| Formula | Space group | Method | Remark | Energy of mixing from NaIn2GaF6 and NaK2GaF6 in the Fm-3m structure [meV/atom] |
|---|---|---|---|---|
| ordered Na0.5K0.5In0.5Ga0.5F3 | No. 216 | LDA | doubtful: the cell and its end members may not have kept one structure | -0.507 |